Q: What does LDA give for WMoPt4 (No. 123) ([001] axis strained uniaxially by +1.6%)?
A: The near-Fermi-level density of states (DOS, window half-width ≈ 0.2 eV) is 0.662 states/eV per atom and the longitudinal stress in uniaxial tension (+) or compression (−) is 5.335 GPa.

Task: estimate the GGA-PBEsol result for epsilon1-tricopper germanide (No. 59).
Answer: near-Fermi-level density of states (DOS, window half-width ≈ 0.2 eV) 0.277 states/eV per atom

Task: estimate the r²SCAN result for Cu3Au-type PtNi3 ((110) plane strained biaxially by -1%).
Answer: near-Fermi-level density of states (DOS, window half-width ≈ 0.2 eV) 1.174 states/eV per atom, mean Fermi velocity ⟨v_F⟩ 3.048 10⁵ m/s, spin polarisation near the Fermi level -73.84 %, maximum site-projected spin moment 0.874 μ_B, E(ε) − E(0) 2.460 meV per atom and average in-plane stress (tensile positive) -3.948 GPa

Task: estimate the rMS-RPBEl result for Ti2Mo2Pt (I4/mmm).
Answer: near-Fermi-level density of states (DOS, window half-width ≈ 0.2 eV) 0.542 states/eV per atom

Q: What does HSE give for PdAu4Sn (No. 12) ((010) plane strained biaxially by +0.75%)?
A: The near-Fermi-level density of states (DOS, window half-width ≈ 0.2 eV) is 0.259 states/eV per atom.

Q: What does HSE give for HfTiMnAu (No. 99)?
A: The near-Fermi-level density of states (DOS, window half-width ≈ 0.2 eV) is 0.577 states/eV per atom and the mean Fermi velocity ⟨v_F⟩ is 3.779 10⁵ m/s.

Task: estimate the r²SCAN result for Cu3Au-type TiIr3 ((001) plane strained biaxially by -1%).
Answer: near-Fermi-level density of states (DOS, window half-width ≈ 0.2 eV) 0.625 states/eV per atom, mean Fermi velocity ⟨v_F⟩ 5.075 10⁵ m/s, E(ε) − E(0) 4.430 meV per atom and average in-plane stress (tensile positive) -4.984 GPa

Task: estimate the GGA-PBEsol result for SnGe3C6 (No. 119).
Answer: near-Fermi-level density of states (DOS, window half-width ≈ 0.2 eV) 0.085 states/eV per atom

Q: What does LDA give for Pb2ZnSnTe4 (No. 166) (at the lattice parameters of Pb2CdSnTe4)?
A: The near-Fermi-level density of states (DOS, window half-width ≈ 0.2 eV) is 0.083 states/eV per atom.

Task: estimate the rev-vdW-DF2 result for Ag6Al (No. 12).
Answer: near-Fermi-level density of states (DOS, window half-width ≈ 0.2 eV) 0.286 states/eV per atom

Q: What does r2SCAN+D3(BJ)-ATM+SOC give for CaPd7 (Fm-3m)?
A: The near-Fermi-level density of states (DOS, window half-width ≈ 0.2 eV) is 1.254 states/eV per atom.

Task: estimate the r2SCAN+rVV10 result for Al4NAs3 (No. 38) ((010) plane strained biaxially by +2%) (remark: doubtful: the average over energy may be far from the value at the Fermi level itself, and can even change the other way).
Answer: near-Fermi-level density of states (DOS, window half-width ≈ 0.2 eV) 0.084 states/eV per atom

Q: What does optB88-vdW give for TaWSe2Te2 (No. 187)?
A: The near-Fermi-level density of states (DOS, window half-width ≈ 0.2 eV) is 0.636 states/eV per atom, the G_Hill is 20.02 GPa, the VRH-averaged elastic modulus E is 51.48 GPa, the second-order elastic constant C11 is 103.6 GPa, the second-order elastic constant C12 is 42.02 GPa and the second-order elastic constant C13 is 14.67 GPa.

Q: What does r2SCAN+SOC give for W2AlC (No. 194)?
A: The near-Fermi-level density of states (DOS, window half-width ≈ 0.2 eV) is 0.661 states/eV per atom.

Q: What does vdW-DF-cx give for W2IrPt (Pmm2)?
A: The near-Fermi-level density of states (DOS, window half-width ≈ 0.2 eV) is 0.481 states/eV per atom and the mean Fermi velocity ⟨v_F⟩ is 5.525 10⁵ m/s.

Q: What does vdW-DF-cx give for Ti4GeC2Sb (No. 187)?
A: The near-Fermi-level density of states (DOS, window half-width ≈ 0.2 eV) is 0.561 states/eV per atom.

Q: What does LDA give for Y4N3 (No. 139)?
A: The near-Fermi-level density of states (DOS, window half-width ≈ 0.2 eV) is 0.343 states/eV per atom.

Q: What does LDA give for ZrGe (Pnma)?
A: The near-Fermi-level density of states (DOS, window half-width ≈ 0.2 eV) is 0.257 states/eV per atom.

Task: estimate the TPSS result for SnGe2Pb2 (No. 8).
Answer: near-Fermi-level density of states (DOS, window half-width ≈ 0.2 eV) 0.167 states/eV per atom

Task: estimate the r2SCAN+SOC result for WV3C4 (No. 38).
Answer: near-Fermi-level density of states (DOS, window half-width ≈ 0.2 eV) 0.709 states/eV per atom

Q: What does LDA give for Nb2SnSSe5 (No. 156)?
A: The near-Fermi-level density of states (DOS, window half-width ≈ 0.2 eV) is 0.539 states/eV per atom.

Q: What does LDA give for Ti4Zn (I4/mmm) (+1.2% biaxial strain in the (100) plane)?
A: The near-Fermi-level density of states (DOS, window half-width ≈ 0.2 eV) is 1.335 states/eV per atom.

Task: estimate the r2SCAN+rVV10 result for PdNiSn4 (P4/mmm) (at 6 GPa).
Answer: near-Fermi-level density of states (DOS, window half-width ≈ 0.2 eV) 0.351 states/eV per atom

Task: estimate the HISS result for Zr5Hg (No. 123) (at the lattice parameters of Zr5Zn).
Answer: near-Fermi-level density of states (DOS, window half-width ≈ 0.2 eV) 1.034 states/eV per atom